Computed values

normal Si-Si bond with an extra H atom near the interface of SiO₂ on the (001) face of relaxed Si₀.₂₅Ge₀.₇₅, located in Si₀.₂₅Ge₀.₇₅, interface 2 at a distance of 0.7 Å by TASK (remark: one site in one model; the passivant doesn't stay bonded at the defect; the defect moves or rebonds away from this site; its rebonding leaves an atom further out short of a bond; the same calculation in HSE06 missed its lab check) => thermodynamic charge transition level ε(+1/-1) referenced to the Si₀.₂₅Ge₀.₇₅ valence band maximum 0.28 eV